Computed values

Compound, System, Method, Remark, Initial-state ΔBE(Zn 1s) vs. the Zn mean in the defect-free film [eV], "Zn 1s BE shift (initial state only, same atom, defective minus pristine) [eV]"
amorphous InGaZnO4, "Zn atom (bonded to 4 O; 2.82 Å from the defect) at interstitial H (charge -1; as a hydroxyl; nearest metals Zn at 2.5 Å, Ga at 2.7 Å, Zn at 2.7 Å, In at 2.8 Å and Zn at 2.8 Å)", r2SCAN, "not checked against measurements; a learned potential made the glass; metals trap two of the electrons, and in HSE06 such forms are almost never as stable as charge +1; includes a lasting rearrangement of the glass; without the cell's charged background, about 0.2 eV higher per unit of positive charge; with the core hole its sign may differ", 0.28, 0.25